Simulation summary

Within rev-vdW-DF2, solid Zn(C14H24N)(C5Me5) (C14H24N has SMILES Cc1c(C)c(C)[c-](CCCN(C)C)c1C) (molecular crystal, SG P21/c, 4 f.u./primitive cell) is found to have an average length of the Zn–C bonds of 2.067 angstrom, an average length of the Zn–N bonds of 2.175 angstrom, a minimum intermolecular C–H distance of 2.63 angstrom, a shortest nonbonded H...H distance between molecules of 2.21 angstrom and a shortest nonbonded C...C distance between molecules of 3.40 angstrom.

solid Zn(Me)2 (molecular crystal, SG P21/c, 4 f.u./primitive cell) was studied in rev-vdW-DF2, where its average length of the Zn–C bonds equals 1.944 angstrom, its shortest nonbonded H...H distance between molecules equals 2.46 angstrom, its minimum intermolecular C–H distance equals 3.09 angstrom, its shortest nonbonded C...C distance between molecules equals 3.70 angstrom and its shortest nonbonded Zn...Zn distance between molecules equals 3.75 angstrom.